DFT results

Rb$_{2}$ReI$_{2}$Cl$_{4}$ (space group C2/m, monoclinic) was studied in r2SCAN+rVV10, where its magnitude of the spin contribution to the rhenium magnetic moment in the presence of SOC equals 1.77 μB.